DFT results

- orthorhombic Ag1 S3 Sc1 Sr1 in Cmcm, on the lattice of SrScAgSe3: DFT (PBEsol) lowest optical phonon at the zone centre (negative if imaginary) -66.11 cm⁻¹, mean electronic relative permittivity 7.281, long-wavelength refractive index (mean over directions) 2.698
- orthorhombic Mg2 Pd1 Pt1 Si4 Sr2 in C222, +1.5% biaxial strain in the (100) plane: DFT (PBEsol) lowest optical phonon at the zone centre (negative if imaginary) 80.72 cm⁻¹